First-principles data

| formula | symmetry | system | functional | remark | substitution energy [eV] |
|---|---|---|---|---|---|
| Mg₂TiIr₅B₂ | P4/mbm | tantalum-on-titanium substitution, 1-in-4 replacement | r2SCAN | doubtful | 0.7 |